{"compound": "Rh2PtCu3", "space_group": "Amm2", "system": "+4.5% shear strain between [100] and [010]", "method": "GGA-PBEsol", "remark": "without LO-TO splitting", "top optical phonon [cm⁻¹]": 248}
{"compound": "barium ruthenium thallium oxide Ba₂RuTlO₆", "space_group": "#225", "system": "on the lattice of Ba2RuAlO6", "method": "GGA-PBEsol", "remark": "without LO-TO splitting", "top optical phonon [cm⁻¹]": 957}
{"compound": "Hf-Ti-Zn-In compound HfTiZnIn", "space_group": "#99", "system": "+2.4% biaxial strain in the (001) plane, other dimensions held", "method": "GGA-PBEsol", "remark": "doubtful: differences from other cells or methods may come from unequal k-meshes, smearings or other settings; without LO-TO splitting", "top optical phonon [cm⁻¹]": 207}
{"compound": "Pb₃TeO₄I₂", "space_group": "#38", "method": "r2SCAN meta-GGA", "volume [Å³ per atom]": 22.8}
{"compound": "ordered Mg₀.₅Zn₀.₅SiAs₂", "space_group": "#7", "method": "HSE06 hybrid DFT", "theoretical band gap [eV]": 1.85}
{"compound": "CsYIn2Br6", "space_group": "R3", "method": "HSE06 hybrid DFT", "remark": "doubtful: two programs disagree under PBEsol", "theoretical band gap [eV]": 3.99}
{"compound": "CsRb2PF6", "space_group": "R3", "method": "HSE06 hybrid DFT", "energy of formation [eV per atom]": -2.54}
{"compound": "CsTlO2", "space_group": "R-3m", "system": "-2.25% biaxial strain in the (0001) plane, other dimensions held", "method": "M05", "theoretical smallest direct gap [eV]": 3.795}
{"compound": "calcium tin selenide CaSnSe₂", "space_group": "#166", "method": "WC", "hole mass (harmonic mean over directions) [m_e]": 0.243}
{"compound": "vanadium molybdenum antimonide V₃Mo₃Sb₂", "space_group": "#155", "method": "PBEsol+DMFT", "largest lasting moment of a d shell in the paramagnet [μB]": 0.213, "largest instantaneous moment of a d shell [μB]": 1.887, "mass enhancement of the quasiparticles": 1.223}
{"compound": "beryllium mercury telluride Be₃HgTe₄", "space_group": "#215", "method": "HSE06 hybrid DFT", "volume [Å³ per atom]": 25.3}
{"compound": "YAlPAs", "space_group": "Cc", "method": "rev-vdW-DF2", "volume [Å³ per atom]": 22.2}
{"compound": "ruthenium arsenide Ru₃As₂", "space_group": "#164", "method": "optB88-vdW", "lowest optical phonon at the zone centre (negative if imaginary) [cm⁻¹]": 115.0}
{"compound": "AlInGa2N2As2", "space_group": "Pm", "system": "+3% biaxial strain in the (001) plane", "method": "HSE06 hybrid DFT", "theoretical smallest direct gap [eV]": 0.568, "energy relative to the unstrained cell [meV/atom]": 19.99, "mean in-plane stress, positive in tension [GPa]": 6.018}
{"compound": "zirconium vanadium carbide ZrV₃C₄", "space_group": "#221", "method": "GFN1-xTB (tight binding)", "lowest optical phonon at the zone centre (negative if imaginary) [cm⁻¹]": 144.5}
{"compound": "ordered Cd₀.₂₅Zn₀.₇₅O", "space_group": "#215", "method": "GGA-PBEsol", "shear modulus (Hill average) [GPa]": 31.20, "Young's modulus (Hill average) [GPa]": 86.83, "elastic constant C11 [GPa]": 154.8, "elastic constant C12 [GPa]": 122.9, "elastic constant C44 [GPa]": 48.83}